| compound | symmetry | case | functional | remark | result |
|---|---|---|---|---|---|
| CaIr2P2 (0001) | P3221, trigonal | outermost layer P, subsurface CaIr, from the bulk band edges | r²SCAN | - | ionization potential 4.13 eV |
| SrCaCrF7 (1 0 0) | Pnma, orthorhombic | outermost layer F, subsurface CaF4 | r2SCAN+U | - | surface relaxation Δz of the outer F atoms (relative to the slab center, outward positive) 0.07 Å |
| corundum (Al2O3) | - | complex formed by Ge substituting for Al and a native O interstitial | HSE | some electrons of Ge_Al(-3) may be the host's own | association energy (Fermi energy at the conduction band edge, positive means attraction) -0.55 eV |
| Sc2Zr2O7 | C2/m | (111) surface, ending in O over O and Sc, from the bulk band edges | HSE | - | ionization potential 7.43 eV |
| Cu2MgSiTeSe3 (1 1 0) | Cm, monoclinic | outermost layer a half layer of Mg, subsurface Se, from the bulk band edges | HSE | - | CBM depth below vacuum 4.30 eV |
| BiIn3Te6 | P21/m | interstitial In, in the growth that favours it most | r2SCAN+rVV10 with HSE06 band edges | - | ΔEf(q = +2) with the Fermi energy at the VBM 1.12 eV; ΔEf(q = +1) with the Fermi energy at the VBM 0.99 eV; ΔEf(q = 0) with the Fermi energy at the VBM 1.23 eV; ΔEf(q = -1) with the Fermi energy at the VBM 1.57 eV |
| La3GaO6 | Cmc21 | interstitial La | r2SCAN with HSE06 band edges | - | ZPL energy for electron capture by the +2 charge state 2.99 eV; relaxation energy for electron capture in charge state +2 1.04 eV; mean phonon energy Eph for capture of an electron by the +2 charge state 53 meV; HR factor S, lower limit (e⁻ capture, charge state +2) 19.5; classical barrier for electron capture by multiphonon emission at a center of charge +2 0.91 eV; emission maximum assuming radiative electron capture by a center of charge +2 1.95 eV |
| Heusler Ir2MnGa | - | neutral Ga vacancy, Ga-rich regime | r²SCAN | - | E_f (unrelaxed) 3.05 eV; change in net magnetic moment 0.0 μB |
| CuAlCr4Te8 | F-43m, cubic | neutral Te vacancy, 16e site (0.87, 0.87, 0.87), under Te-rich conditions | r2SCAN+rVV10 | - | E_f (unrelaxed) 2.99 eV; change in net magnetic moment 2 μB |
| 2H-MoS2 | P63/mmc | vacancy of Mo next to a vacancy of Mo | HSE | v_Mo–v_Mo can rearrange into a lower defect; another spin is within 0.1 eV | magnetic moment (q = 0) 2 μB |
| Hf5CN4 | R-3m, rhombohedral | - | r²SCAN | - | average volume per atom 11.8 Å3/atom |
| Sr3AlAs3 | Cmce, orthorhombic | Sr vacancy, 8f site at (0, 0.17, 0.15) | r2SCAN+rVV10 with HSE06 band edges | further charges may be stable | charge-state transition level (1−/2−) referenced to the VBM 0.60 eV; charge-state transition level (1−/2−) under the CBM 0.98 eV |